formula & space group & system & theory & result \\
\hline
RuV₂O₅ & C2 & - & r²SCAN+U & largest atomic moment 1.44 μB; magnetisation 0.35 T; size of the spin polarisation at Fermi level 100 % \\
(011) TeO₂ surface & P2₁2₁2₁ & - & r²SCAN+rVV10 & ionization energy 6.41 eV \\
Y₄Co₁₉Ir & Immm & - & r²SCAN with spin-orbit coupling, self-consistent & self-consistent anisotropy constant K in r2SCAN 2.44 MJ/m³; self-consistent anisotropy energy per magnetic atom in r2SCAN 0.270 meV \\
YAg₃PdO₄ & Cmce & - & HSE06 hybrid DFT & net magnetic moment 0.00 μB/atom \\
Tl2Hg3Te4 & C2/c & - & r²SCAN+rVV10 & bulk modulus 25 GPa \\
Mn2Pd3S6 & R-3m & - & r2SCAN meta-GGA & largest atomic moment 3.85 μB; magnetisation 0.40 T; size of the spin polarisation at Fermi level 100 %; lead of parallel spins over the best other order 135 meV per magnetic atom \\
(101) Ni₅AlP surface & P4/mmm & non-spin-polarized & r2SCAN meta-GGA & surface energy 2.27 J/m2 \\
CaMn2P2 & I4/mmm & - & HSE06 hybrid DFT & calculated least direct gap 1.20 eV \\